First-principles data

In<sub>5</sub>Mg<sub>4</sub>Ca (space group P4/mmm) was studied in r2SCAN meta-GGA, where its average QTAIM atomic volume of Ca equals 15.7 Å³, its average QTAIM atomic volume of Mg equals 8.1 Å³ and its average QTAIM atomic volume of In equals 38.3 Å³.

Within r2SCAN meta-GGA, La<sub>6</sub>Si<sub>7</sub>Br<sub>3</sub> (space group Pmmn) is found to have an average QTAIM atomic volume of La of 23.3 Å³, an average QTAIM atomic volume of Si of 24.9 Å³ and an average QTAIM atomic volume of Br of 35.4 Å³.

Within r2SCAN+rVV10, RhBa<sub>8</sub>As<sub>3</sub>Cl<sub>4</sub> (space group R-3m) is found to have an average QTAIM atomic volume of Ba of 29.9 Å³, an average QTAIM atomic volume of Rh of 40.1 Å³, an average QTAIM atomic volume of As of 45.0 Å³ and an average QTAIM atomic volume of Cl of 36.6 Å³.

Y3Co2Si3 (space group Cmcm) was studied in r2SCAN meta-GGA, where its average QTAIM atomic volume of Y equals 15.5 Å³, its average QTAIM atomic volume of Co equals 16.6 Å³ and its average QTAIM atomic volume of Si equals 22.2 Å³.